Sn_Si-S_O in α-quartz SiO₂ [P3₂21, #154] (spin-polarized, total moment 0 μB at charge state +2 and 1 μB at charge state +1, not the lowest-energy structure but a metastable one at charge state +2) was studied in HSE06 hybrid DFT (remark: it has rearranged away from the named sites; one charge is never the lowest (negative U)), where its mass-weighted displacement ΔQ between charge states +2 and +1 equals 14.98 amu^½ Å and its max. atomic displacement, +2/+1 equals 1.06 Å. Hᵢ-Ba_Hf in monoclinic HfO₂ [P2₁/c, #14] (spin-polarized, total moment 1 μB at charge state 0 and 0 μB at charge state -1, not the lowest-energy structure but a metastable one at charge state -1) was studied in HSE06 hybrid DFT (remark: one charge is never the lowest (negative U)), where its acceptor ionization energy (−/0) equals 1.37 eV and its (−/0) thermodynamic transition level below the conduction band edge equals 4.35 eV.